* non-crystalline In–Ga–Zn oxide with [In]:[Ga]:[Zn] = 1:3:6, O atom (bonded to 2 Ga and 1 Zn; 3.09 Å from the defect) at an O vacancy holding one H (charge -1; as H on metal; the missing O was bonded to 2 Ga and 1 Zn; nearest metals Ga at 1.7 Å, Zn at 1.9 Å, Ga at 2.5 Å, Zn at 3.2 Å and Ga at 3.3 Å): HSE06 on r2SCAN geometries (remark: such values missed their lab check; a learned potential made the glass; it may ionize in a larger cell; metals trap two of the electrons, and in HSE06 such forms are almost never as stable as charge +1) ¹⁷O NMR quadrupolar coupling parameter C_Q -4.74 MHz
* a 2-atom Nb cluster on bare Ge(100), with buckled dimers (p(2×2)), lowest form found, unreacted with the surface: GGA-PBEsol (remark: the same calculation in r2SCAN+rVV10 missed its lab check; may include a change of the surface itself; rests on an intact structure that is metastable against reacting with the surface) energy released per atom when isolated adatoms aggregate into the cluster (positive if exothermic) -0.16 eV, reaction energy for cluster(N) → cluster(N−1) + isolated adatom, all adsorbed -0.32 eV, energy per metal atom referenced to the bulk phase of the metal 1.35 eV
* Be_i in amorphous Hf₄₁Si₁₁N₄₈, relaxed from the largest voids, site-averaged: RPBE on r2SCAN geometries (remark: the same calculation in r2SCAN missed its lab check; a learned potential made the glass; single hops understate the barrier to diffusion) migration barrier of the lowest-energy single hop, relative to its starting site 0.76 eV, dissolution energy at the saddle point of the lowest-barrier hop, relative to bulk Be 1.11 eV
* CH2CH2OH adsorbed on Ru(0001) precovered with 1.3 dmbd per nm², 1.59 nm² cell, dmbd: 2,3-dimethylbutadiene: rev-vdW-DF2 (remark: this method missed its lab check on clean surfaces; the clean surface's cell may differ in width) adsorption energy relative to that on the clean surface (positive = destabilized) 0.22 eV
* Ge-H bond cleavage in Ge(SiH₃)₃-H, a SiGe cluster model, by aqueous acid hydrolysis with H₃O⁺, direct mechanism with no adduct intermediate, 3 additional explicit waters, etchant concentration 1 mol/L: ωB97M-V/SMD//B3LYP-D4 (remark: this method missed its lab check; ωB97M-V's barriers for Ge and SiGe are far above those from measured etch rates) ΔE‡_elec(gas) contribution to ΔG‡ (25 °C) 63.9 kJ/mol, ΔΔG‡_solv (continuum model, 25 °C) 35.6 kJ/mol, zero-point energy contribution to the Gibbs free energy of activation at 25 °C -0.8 kJ/mol, thermal enthalpy term in the activation free energy at 25 °C 1.3 kJ/mol, -TΔS term in the Gibbs free energy barrier at 25 °C 51.0 kJ/mol
* gaseous W(OMe), name: methoxotungsten: PBE0-D3(BJ)//ωB97X-D3(BJ) (remark: not checked against measurements; a ground state's spin is unsure; this method's vertical and adiabatic electronic energies are in an impossible order, so at least one is poor) adiabatic electron affinity 0.83 eV
* freestanding (001)-oriented Hf₀.₅Zr₀.₅O₂ thin film 6 cation layers thick, cut from the ferroelectric orthorhombic Pca2_1 phase, polar axis: c, cation order: alternating Hf/Zr planes, cell: 1×2 (53 Å²), adsorbates per cell: 2 OH⁻ (positive face) and 2 H⁺ (negative face): HSE06 on r2SCAN+rVV10 geometries (remark: not checked against measurements; rough, as the bare film leaves this phase) reaction energy ΔE per +/− charge pair deposited on the surfaces of the adsorbate-free slab, with H₂O as reactant (negative if downhill) -0.626 eV
* fluorine incorporated in place of oxygen in an amorphous oxide of In, Ga and Zn in the atomic ratio 10:1:1, at the oxygen site whose three bonds to indium measured 2.07, 2.10 and 2.16 Å before defect formation: HSE (remark: a learned potential made the glass; not checked against measurements; one site in one model) Fermi level, counted upwards from the conduction band minimum, at which the ion takes two electrons and parts into a neutral O vacancy and a distant ion (charge +1) 0.98 eV
* amorphous SiO₂ surface with 1.4 free OH/nm², etch step (*O)2Si(OH)2 + H2O(g) → (*O)Si(OH)3 + *OH (H2O breaking the Si-O back bond; once the site has reacted with 1 H2O), Si site with initial Si-O bond lengths of 1.61, 1.63, 1.63 and 1.64 Å, cleavage of the 1.61 Å bond, 1.45 nm² surface cell: RPBE//r2SCAN+rVV10 (remark: r2SCAN+rVV10 missed its lab check on barriers; one patch of a glass that a learned potential made; one site of one small amorphous model; the surface is metastable, as it has a lower form) activation energy from the adsorbed state 1.74 eV, energy of the transition state with respect to the infinitely separated reactants 1.60 eV, backward activation energy Ea,b 1.36 eV
* SiC in F-43m, in uniaxial strain normal to (111), lateral lattice held: r²SCAN relative change in volume ΔV/V0 under 16.5% tensile strain 16.5 %, relative change in volume ΔV/V0 under 18% tensile strain 18.0 %
* RuSi in Pm-3m, La on Ru's site, rich limits set by the pure elements or spontaneous vacancies, ignoring other compounds: optB86b-vdW on r2SCAN geometries (remark: not checked against measurements) solution energy of La under Ru-rich conditions, relative to bulk La 4.83 eV, solution energy of La under Si-rich conditions, relative to bulk La 4.23 eV
* sinoite (Si₂N₂O), Agᵢ diffusion, path: the lowest for long-range travel along one line, charge 0: r²SCAN (remark: the supercell may bias an open shell's anisotropy; not checked against measurements) Em(ΔV/V0 = -1.5%, hydrostatic strain) 0.484 eV, Em(ΔV/V0 = +1.5%, hydrostatic strain) 0.458 eV, activation energy for migration under -2% biaxial strain in the (001) plane 0.590 eV, activation energy for migration under +2% biaxial strain in the (001) plane 0.384 eV, migration barrier Em, uniaxially stressed along [100] to -1% strain 0.484 eV, migration barrier Em, uniaxially stressed along [100] to +1% strain 0.469 eV
* HCOOH* → HCO* + OH* on Rh(111) precovered with 9.9 F atoms/nm², 1.01 nm² of surface per periodic cell: rev-vdW-DF2 (remark: the layer rearranges into a higher form than its reference, and a lower one may exist) dTS(C-O), breaking bond 2.23 Å, magnitude of the imaginary frequency at the transition state in the rigid-slab approximation 195 1/cm, net adsorbate charge at the transition state from Bader analysis -0.06 e, zero-point energy contribution to the forward activation barrier -0.10 eV
* dangling bond on an In atom bonded to two P and one O, close to the interface of In-terminated InP(001) with Al₂O₃, 0.5 Å into the InP from interface 1, the upper cation-terminated (001) face of InP against Al2O3, total charge 0, reaction: In-H → bare In + H in a nearby bond: RPBE + transition-state theory with a kT/h prefactor (remark: one path at one site in one model; the bonds that change differ from those named; not checked against measurements) log10 of the forward rate constant (s⁻¹) from the ZPE-corrected barrier at 125 °C -2.6, log10 of the forward rate constant (s⁻¹) from the ZPE-corrected barrier at 400 °C 4.0, log10(k_reverse [s⁻¹]) at 125 °C, incl. ZPE 7.2, log10(k_reverse [s⁻¹]) at 400 °C, incl. ZPE 9.8
* baddeleyite-type HfO₂, Ti interstitial defect, charge state 0: r²SCAN (remark: the ground state's spin is unsure) average Bader charge of 4 O atoms 2.1 Å from the defect center -1.34 e, Bader charge on a single O atom at 2.5 Å from the defect centre -1.39 e, average Bader charge of 2 Hf atoms 2.5 Å from the defect center 2.40 e, Bader charge on a single O atom at 2.6 Å from the defect centre -1.38 e, Bader charge on a single Hf atom at 2.8 Å from the defect centre 2.46 e, Bader charge on a single Hf atom at 2.9 Å from the defect centre 2.57 e
* the gas-phase oxidative addition RhH(PF3)3 + NH3 → RhH2(NH2)(PF3)3: transition-state theory with Eckart tunneling on ωB97M-V//ωB97X-D3(BJ) (remark: this method missed its lab check on rates; in ωB97M-V at 300 °C it's limited by the product's own Gibbs energy, so only an upper bound; a species has a lower, rearranged form; needs a change of spin, so may be far slower; may be far slower at low pressure; a path in another spin may be far faster; a species is a high-lying triplet, not what would really form) log10 of the high-pressure-limit rate constant (cm³ molecule⁻¹ s⁻¹) for the singlet pathway at 100 °C -48.2, log10 of the high-pressure-limit rate constant (cm³ molecule⁻¹ s⁻¹) for the singlet pathway at 200 °C -40.4, log10 of the high-pressure-limit rate constant (cm³ molecule⁻¹ s⁻¹) for the singlet pathway at 300 °C -35.2, log10 of the high-pressure-limit rate constant (cm³ molecule⁻¹ s⁻¹) for the singlet pathway at 400 °C -31.5
* Cl transfer to the surface (WCl₅* → WCl₄* + Cl*) on the Si-terminated (112) slab of tetragonal WSi₂ with a preadsorbed I layer of 5.6 atoms nm⁻², 1.24 nm² of surface per periodic cell: harmonic transition-state theory on RPBE//rev-vdW-DF2 (remark: the layer has a lower arrangement that the search missed; the surface itself rearranges; the layer rearranges into a higher form than its reference, and a lower one may exist; may include a further rebuilding of the surface; any barrier to entering the layer is left out; may be too fast, as any rise to the separated fragments isn't counted) base-10 logarithm of the reaction probability per incident gas molecule at 300 °C, if not blocked by the layer -17.3
* decomposition of SiHI₂* into SiI₂* and H* over the Mo/Si-terminated (110) facet of MoSi₂ in its tetragonal phase: harmonic transition-state theory on optB88-vdW//rev-vdW-DF2 (remark: the same calculation in rev-vdW-DF2 missed its lab check on barriers) log10 k_fwd (s⁻¹) at 200 °C 4.1, log10 k_fwd (s⁻¹) at 300 °C 5.7, log10 k_fwd (s⁻¹) at 400 °C 6.9, log10(k_rev/s⁻¹) at 300 °C, per site at unit coverages 6.9
* amorphous gallium zinc oxide with an atomic Ga:Zn ratio of 5:1, O atom (bonded to 2 Ga and 1 Zn; 2.46 Å from the defect) at interstitial H (charge -1; as H on metal; nearest metals Ga at 1.5 Å, Zn at 2.1 Å, Ga at 2.5 Å, Ga at 2.8 Å and Ga at 2.9 Å): LAK on r2SCAN geometries (remark: such values missed their lab check; a learned potential made the glass; usually not the lowest form at this charge) ¹⁷O NMR quadrupolar coupling parameter C_Q 5.18 MHz
* bare α-Al2O3(0001), N atom (bonded to H and 2 C, and to Al of the surface) of intact adsorbed HNEt2, coverage 0.73 per nm²: HSE06 ΔSCF on r2SCAN+rVV10 geometries binding energy Eb of the nitrogen 1s level with respect to the vacuum level of the surface without adsorbates (calibrated to one measured line) 405.89 eV
* anatase TiO₂, Ni dopant on a Ti site, charge +1, spin 1/2, about Cs symmetry, nucleus: Ti with 6 O at 1.87 to 2.39 Å, 2.39 Å from the atom with the most spin: PBEsol on HSE06 geometries (remark: a lower, rearranged state exists) ∫(ρ↑ − ρ↓) dV over the atom's Voronoi cell -0.007 electrons
* diamond(111), with one H on each top C atom, after adsorbing 13.7 H per nm², reaction H(g) → H(surface), 0.88 nm² cell: r2SCAN+rVV10 (remark: this method missed its lab check on metals; a rebuilt layer, which a real surface needn't reach) mean energy of reaction for building up this coverage from zero -2.21 eV
* a Ga dangling bond (backed by two As and one O) near the interface of Al2O3 on cation-terminated In0.5Ga0.5As(001), 0.5 Å into the In0.5Ga0.5As from interface 2, the lower cation-terminated (001) face of In0.5Ga0.5As against Al2O3, total charge 0, reaction: Ga• + H2S → Ga-SH + H: LC-ωPBE (remark: one path at one site in one model; the dangling bond's spin starts on another atom; the released atom ends up bonded, not free; not checked against measurements) forward energy barrier 0.98 eV, energy of the transition state relative to the final state 0.11 eV, reaction energy 0.88 eV
* NH₂/NH-terminated β-Si₃N₄(0001) (6.0 and 6.0 nm⁻², respectively), reaction Al-N-H* + Si2Cl6 → Al-N-Si(SiCl3)Cl2* + HCl (next cycle's ligand exchange; following N-H* + AlMe3 → N-AlMe2* + CH4 and then N-AlMe2* + NH3 → N-AlMe(NH2)* + CH4 and then N-AlMe(NH2)* + NH3 → N-Al(NH2)2* + CH4; the grafted Al is bonded to one N and two NH2 of the surface; SiCl3 = trichlorosilyl), calculated in a cell of 1.50 square nanometers: transition-state theory on HSE06-D3(BJ)//r2SCAN+rVV10 (remark: r2SCAN+rVV10 missed its lab check on barriers; a higher saddle may lie on the way) decadic logarithm of the rate of passage over the barrier (s⁻¹ per empty site) starting from gas at 1 Torr and 400 °C 2.2, log10 of the rate constant (s⁻¹) for reaction from the adsorbed state at 100 °C -5.9, log10 of the rate constant (s⁻¹) for reaction from the adsorbed state at 200 °C -1.7, log10 of the rate constant (s⁻¹) for reaction from the adsorbed state at 300 °C 1.0, log10 of the rate constant (s⁻¹) for reaction from the adsorbed state at 400 °C 2.9
* aqueous conversion of [Co(NH2OH)3(H2O)3]²⁺ (octahedral, quartet, ligand bound by 1 O on N and 2 amine N, protonated at O on N ×2 and amine N) to [Co(NH2OH)3(H2O)3]²⁺ (octahedral, doublet, ligand bound by 3 amine N, protonated at O on N ×3), ligand, in any protonation state: hydroxylamine: r2SCAN-D4/SMD//B3LYP-D4 with no outer waters (remark: not checked against measurements) ΔG° at 25 °C 18.8 kJ/mol
* 4H-SiC:Pb (P63mc, [Pb] = 1.3×10²¹ cm⁻³, 2.78% of C sites), r2SCAN cell dimensions of the dopant-free crystal, periodic neutral dopants, h site 4-fold coordinated by Si, local point group 3m, spin-orbit effects excluded: LAK on r2SCAN geometries (remark: not checked against measurements; another form is close in energy, and other methods may prefer it) dopant-induced energy shift of the lowest-lying state split from the valence-band edge -0.208 eV, spectral weight of the lowest sublevel of the split valence band edge 79 %, shift caused by doping in the second lowest of the levels split from the top of the valence band 1.647 eV, spectral weight of the second-lowest VBM-derived level 14 %
* surface step Al(CH₃CH(CH₂)CH₃)2(EtCp)(a) → Al(CH₃CH(CH₂)CH₃)2(a) + EtCp(a) on Al/Ru-terminated RuAl (110): harmonic transition-state theory on rev-vdW-DF2 (remark: this method missed its lab check on barriers) log10(k_rev/s⁻¹) at 300 °C, per site at unit coverages 7.7, log10 of the reactive sticking coefficient at 300 °C 0.0
* wurtzite AlN, complex formed by a Ga dopant on an Al site and interstitial N, +1 charge state, spin-1, near-Cs symmetry: HSE (remark: such values missed their lab check; not corrected for spin contamination; values under 150 MHz may be the supercell's) DSS 18750 MHz, unsigned ZFS E value (electron spin dipolar term only) 25 MHz
* AlCl3 adsorbed on Al-terminated Al3Ta(110) precovered with 17.2 Al per nm², 1.4 nm² cell: RPBE//rev-vdW-DF2 (remark: the same calculation in rev-vdW-DF2 missed its lab check on clean surfaces) E_ads (negative if bound) -0.44 eV, adsorption energy relative to that on the clean surface (positive = destabilized) 1.01 eV
* Ru diffusion along the coincidence interface of Rh(111) with O-terminated α-quartz SiO2(0001), matched at 13:4 surface cells, rotated by 13.9°, SiO2 strained by -1.5% and -1.5%: r²SCAN (remark: this method missed its lab check; an idealized interface) migration energy of the Ru–vacancy pair on Rh sites along [1̄01] 2.40 eV, migration energy of the Ru–vacancy pair on Rh sites along [12̄1] 2.40 eV, Ru interstitial/interstitialcy migration energy, [1̄01] direction 2.01 eV, Ru interstitial/interstitialcy migration energy, [12̄1] direction 2.01 eV
* gaseous InMe2(dmae), name: (2-dimethylaminoethoxo)dimethylindium: binary-encounter-Bethe (BEB) theory on G0W0 levels//ωB97X-D3(BJ) (remark: not checked against measurements) electron energy at the ionization cross section maximum 76 eV
* ZrC in Fm3̄m, vacancy-assisted Sc migration, replacing zirconium, with a zirconium-site vacancy as its partner: r²SCAN (remark: this method missed its lab check; a lower path may be missing) Ea for diffusion at constant cv 4.69 eV